First-principles data

When an In atom (with a share of the trapped electrons; neighbours O at 2.12, 2.23, 2.25, 2.29 and 2.40 Å; nearest metal Ga at 2.90 Å; 2.04 Å from the defect) at an O vacancy (charge 0; the missing O was bonded to 2 In, 1 Ga and 1 Zn; nearest metals Ga at 1.4 Å, In at 2.0 Å, Zn at 2.5 Å, In at 2.7 Å and Zn at 3.2 Å) in amorphous InGaZnO4 is calculated with r²SCAN ΔSCF (remark: not checked against measurements; a learned potential made the glass), the core-level In 3d binding-energy shift (relative to its element's mean in the defect-free film) is -0.43 eV.